Simulation summary

Within r2SCAN meta-GGA, Ni₅Fe₇ in Cmmm is found to have an elongation of the crystal's equilibrium form of 1.02, a Wulff shape flatness of 1.02, a surface area fraction of the dominant form on the equilibrium crystal shape of 23 %, a Wulff-averaged surface energy of 2.37 J/m², a formation energy E_f of 5 nm NPs of 0.176 eV atom⁻¹ and a particle sphericity from the Wulff construction of 0.95.
Within r2SCAN meta-GGA, the (101) facet of CaNi₂O₅ in Pmmn is found to have a surface energy σ of 0.6 J/m².
The (101̄0) facet of Pd₅Ba in P6/mmm was studied in r2SCAN meta-GGA, where its workfunction equals 2.8 eV.
Sn₂CuCoZr₂ in I4̄2d was studied in r²SCAN+rVV10, where its V/N equals 19 A^3/atom.
Within r2SCAN meta-GGA, Cd₂CaP₂ in P3̄m1 is found to have a rigidity modulus of 38 GPa and a modulus of elasticity of 95 GPa.
ZrAgRbTe₃ in P2₁/m was studied in r2SCAN meta-GGA, where its theoretical band gap equals 0.4 eV.
Within r²SCAN+U, the (110) facet of spinel Mn₂CoO₄ is found to have a surface energy σ of 1.3 J/m².
Within r2SCAN meta-GGA, Al₇Fe₅Y in Imm2 is found to have a mass density of 4.90 g cm⁻³, an energy above the convex hull of competing phases of -4 meV per atom, an E_coh per atom of 4.40 eV atom⁻¹ and a density of states at the Fermi level of 0.39 per eV per atom.